Calculated properties

monoclinic NbAs2 (001) on top of orthorhombic Ag3PS4 (010) by r²SCAN+rVV10 => shortest distance across the interface 2.33 Å, interface dipole potential step ΔV -0.802 eV
hexagonal CuScO2 (11-22) on top of cubic Ge (100), fit 3 by r²SCAN+rVV10 => W_sep 1.44 J/m^2, shortest distance across the interface 1.85 Å, interface dipole potential step ΔV -0.500 eV